Calculated properties

Be3N2 (beryllium nitride) in P6_3/mmc, (0001)-plane biaxial strain: +1.5% by PBEsol → hole effective mass mh* harmonically averaged over directions 0.777 m₀, energy difference ΔE with respect to the unstrained lattice 4.921 meV atom⁻¹, avg. in-plane stress (+ = tension) 8.067 GPa
K2MoOCl5 (potassium oxopentachloromolybdate(V)) in I4mm by PBEsol (remark: doubtful) → me* 1.61 m₀